DFT results

| compound | space group | system | method | remark | result |
|---|---|---|---|---|---|
| 4H-SiC | P63mc | interstitial N, 4H polytype, charge +2, spin 1/2, about Cs symmetry, nucleus: C with 1 N at 1.27 Å and 2 Si at 1.90 Å, 1.27 Å from the atom with the most spin | HSE06 hybrid DFT | - | isotropic ¹³C hyperfine coupling a -26.2 MHz; axial ¹³C hyperfine coupling b (A∥ = a + 2b) 21.1 MHz; net spin on the atom (in its Voronoi cell) 0.155 electrons; net s spin on the atom (in its PAW sphere) -0.001 electrons; net p spin on the atom (in its PAW sphere) 0.085 electrons |
| rhombohedral PZT 50/50 (Pb₂ZrTiO₆) | R3m | Nᵢ defect | DD-RSH-CAM | a lower state may be missing; the guest may have taken a host atom's site; this method missed its lab check | transition level above valence band (-1/-3) 2.92 eV; transition level below conduction band (-1/-3) 1.47 eV |
| gaseous Ga(CH3)2(OOH) | - | - | ωB97X-D3(BJ) | - | dipole moment 1.15 D |
| amorphous 2:3:1 indium-gallium-zinc oxide | - | Ga atom (neighbours O at 1.82, 1.86, 1.86 and 1.86 Å; nearest metal In at 3.04 Å; 4.83 Å from the defect) at an O vacancy (charge +1; the missing O was bonded to 1 In, 2 Ga and 1 Zn; nearest metals Ga at 1.8 Å, Ga at 2.3 Å, In at 2.3 Å, Zn at 2.8 Å and Ga at 3.4 Å) | r2SCAN meta-GGA | a learned potential made the glass; this form is never the stable one in HSE06 | net s spin on the atom (in its PAW sphere) 0.002 electrons; net p spin on the atom (in its PAW sphere) 0.003 electrons; net d spin on the atom (in its PAW sphere) 0.001 electrons |
| adsorbate-free Mo(110) | - | Cl atom (bonded to 3 Mo of the surface) of the adsorbed product of the step SiH2Cl2 → SiH2Cl* + Cl*, adsorbed at an areal density of 0.89/nm² | r²SCAN on r²SCAN+rVV10 geometries | the product may have lower forms | Bader charge of Cl (ground state) -0.64 e; Bader charge of Cl (with the core hole, counting its charge) -0.11 e; adsorbate's gain of Bader electrons with the core hole (which overstates the charge transfer) 0.52 |
| gaseous GeH3(OtBu) | - | name: (tert-butoxy)germane | ωB97X-D3(BJ) | - | Ge-H distance (center to ligand) 1.541 Å; Ge-O distance 1.777 Å; smallest H-Ge-H angle 109 degrees; largest H-Ge-H angle 111 degrees; smallest H-Ge-O angle 104 degrees; largest H-Ge-O angle 111 degrees |
| clean Si(001)-2×1 with rebonded SB steps | - | reaction GeH2(g) → GeH2* (addition to dangling bonds; the Ge atom bridges the two sites) at two neighbouring rebonded atoms at a step's foot (bare Si and bare Si), 4.73 nm² cell | r²SCAN+rVV10 | a structure isn't fully relaxed; the steps were kept buckled, though a level form with spins is lower in some methods | length of the new Ge-Si bond in the product (shorter of two) 2.47 Å; length of the new Ge-Si bond in the product (longer of two) 2.47 Å |
| Ruddlesden–Popper Sr₃Sn₂O₇ | Cmc2₁ | - | DD-PBE0 on r²SCAN+rVV10 geometries | - | calculated band gap 4.86 eV |